{"compound": "amorphous In-Ga oxide (In:Ga = 1:5)", "system": "O atom (bonded to 3 Ga at 1.88 to 2.06 Å), defect-free, quenched sample 5", "method": "r²SCAN", "remark": "such values missed their lab check; a learned potential made the glass", "quadrupole coupling C_Q of ¹⁷O [MHz]": 2.99, "field-gradient asymmetry η": 0.82}
{"compound": "uncoated rutile-phase TiO2(110)", "system": "ordered monolayer of the alcohol C10H5F17O (R-OH → RO* + H*, R = 1H,1H,2H,2H-perfluorodecyl, H* on a surface anion), 2.09 molecules/nm², 2 per cell", "method": "r2SCAN+rVV10 on rev-vdW-DF2 geometries", "remark": "not checked against measurements; sensitive to the slab's thickness", "reaction energy per molecule (from the uncoated surface and the gas, negative if favourable) [eV]": -2.24}
{"compound": "SiH3N(CH3)2* → SiH2N(CH3)2* + H* on Si-terminated CoSi2(111) with 4.0 Cp nm⁻² preadsorbed", "system": "simulation cell of 1.49 nm² in the surface plane", "method": "rev-vdW-DF2", "remark": "the layer has a lower arrangement that the search missed; the saddle has no imaginary mode on a rigid slab; the layer rearranges into a higher form than its reference, and a lower one may exist", "Si-H distance in the transition state (breaking bond) [Å]": 2.61, "net Bader charge on the adsorbate in the transition state [e]": -0.39, "zero-point correction to the forward barrier [eV]": -0.07}
{"compound": "HfO2(-111) (monoclinic, clean surface)", "system": "C atom (in C9H17N2Zr; bonded to 3 H and N; 1.6 Å above the adsorbate-free surface's top heavy atom) of the adsorbed product of the step ZrCp(NMe2)3 → Zr(C5H5)(NMe2)2* + NMe2*, θ = 0.76 nm⁻²", "method": "r2SCAN+rVV10", "remark": "the product may have lower forms", "bond length C-H [Å]": 1.10, "bond length C-N [Å]": 1.47}
{"compound": "molybdenum", "space_group": "#229", "system": "cleavage along a (100) plane doped with Ru at Mo sites, Ru areal density 2.52 nm⁻², i.e. 1 per 4 in-plane primitive cells, uncharged cell, interlayer spacing 1.58 Å at the cut", "method": "r2SCAN+rVV10 on r2SCAN geometries", "remark": "not checked against measurements; r2SCAN probably overstates the clean faces' magnetism", "relaxed work of separation (both faces together) [J/m²]": 7.00}
{"compound": "amorphous Ga-Zn mixed oxide with a molar Ga-to-Zn ratio of 1:1", "system": "Zn atom (bonded to 4 O at 1.94 to 2.08 Å), quenched sample no. 3, free of defects", "method": "HSE06 on r2SCAN geometries", "remark": "such values missed their lab check; a learned potential made the glass", "quadrupole coupling C_Q of ⁶⁷Zn [MHz]": 13.4}
{"compound": "surface reaction SiFI2(a) → SiI2(a) + F(a) on the Si termination of HfSi(210) (unit cell axes b < c < a)", "method": "RPBE//rev-vdW-DF2", "activation barrier from the adsorbed reactant [eV]": 0.59}
{"compound": "aqueous reaction of OH⁻ and N(CH3)4⁺ with Si(NHSiH3)2(NH2)-NH2 (a model cluster for Si3N4) that breaks the Si–N bond", "system": "with 3 extra water molecules treated explicitly, 1 mol L⁻¹ preassembled etchant, via an associative pathway", "method": "r2SCAN-D4/SMD//B3LYP-D4", "remark": "this method missed its lab check; ωB97M-V's Si-N barriers are far below those from measured etch rates", "Gibbs energy barrier at 25 °C (largest rise from the reactants or any minimum reached first) [kJ/mol]": 50.9, "log10 of the Eyring rate per bond in s⁻¹ (25 °C, 1 mol/L of preassociated etchant)": 3.9}